PBEsol predicts that neutral interstitial Xe (Xeᵢ) in hexagonal Li₁₀N₃Br in P6̄m2, #187 (28-atom supercell, referenced to the pure elements) has a formation energy of 3.3 eV.

HSE06 predicts that a neutral Ge antisite on the Pd site (Ge_{Pd}) in orthorhombic PdIrGe₂ in Pmn2₁, #31 (32-atom supercell, referenced to the pure elements) (remark: doubtful: it includes the strain energy of another functional's geometry) has a formation energy of 2.9 eV.

PET-OMAD-S (machine-learned potential) gives a neutral Se interstitial in MgIn5Se8 in I-4m2 (28-atom cell, from the pure elements) a formation energy of 1.0 eV.

r2SCAN+D3(BJ) predicts that a neutral Zn vacancy (site 1 of 4) in Mg3Zn4S2Se5 in R3m (42-atom cell, from the pure elements) (remark: doubtful: it includes the strain energy of another functional's geometry) has a formation energy of 4.0 eV.

PBEsol gives a neutral O interstitial in RbCa2Cl5 in Immm (32-atom cell, from the pure elements) a formation energy of 0.6 eV.

MACE-MPA-0 (machine-learned potential) gives a neutral H interstitial in Mg14YSn in P-6m2 (32-atom cell, from the pure elements) a formation energy of -0.3 eV.

PBEsol gives a neutral vacancy on the In sublattice (V_{In}) (site 3 of 3) in monoclinic ordered In₀.₆Ga₀.₄N in Cm, #8 (30-atom supercell, referenced to the pure elements) a formation energy of 6.2 eV.

LDA gives a neutral vacancy on the S sublattice (V_{S}) (site 5 of 6) in rhombohedral Zn₅Cd₂S₆Se in R3m, #160 (42-atom supercell, referenced to the pure elements) (remark: doubtful: it includes the strain energy of another functional's geometry) a formation energy of 3.8 eV.